| formula | case | functional | remark | result |
|---|---|---|---|---|
| splitting of adsorbed cyclo[CH(SiI2)CHCHCHCH] into adsorbed Cp and adsorbed SiI2 on the Co/Si-terminated (100) facet of CoSi | - | r2SCAN+rVV10//rev-vdW-DF2 | not checked against measurements; a bond is so stretched that an adsorbate may be little more than its pieces; the slab's lower magnetic state isn't used | reaction energy (each species adsorbed separately) 0.16 eV |
| native-oxide model for ruthenium consisting of a disordered RuO2 layer on Ru(0001) with 3.8 OH per square nanometre | reaction [C2H3O2]* + HfCl4 → Cl* + [C2H3O2]HfCl3* at a full inhibitor layer of acetic acid (bound by AcOH + OH* → C2H3O2* + H2O; 3.8 per nm²), less one molecule per cell,, 1.57 nm² cell, gas at 10 Pa | transition-state theory on rev-vdW-DF2//r2SCAN+rVV10 | not checked against measurements; its electronic state is in doubt; one patch of a glass that a learned potential made; the reference layer relaxed to a lower form; with estimated vibrations | log10 of the rate constant of the reaction from the adsorbed state in s⁻¹ (250 °C) 7.4 |
| the aqueous cleavage of the Si-N bond of Si(OH)2F-NHSiH3 (a cluster model of silicon nitride) by H3PO4 | 3 further explicit waters, etchant at 1 mol/L, associative path | ωB97M-V/C-PCM//B3LYP-D4 | this method missed its lab check | Gibbs energy of the product complex relative to the separated reactants (25 °C) -30.8 kJ/mol |
| the aqueous equilibrium [Ga(H2O)6]³⁺ + CO3²⁻ ⇌ [Ga(HCO3)(OH)(H2O)4]⁺ + H2O | ligand, in any protonation state: carbonate | r2SCAN-D4/SMD//B3LYP-D4 with 12 explicit outer waters | the same calculation in ωB97M-V/SMD missed its lab check; the method's mean absolute error on like measurements is 1.9 log units | log10 of the binding constant at 25 °C 10.7 |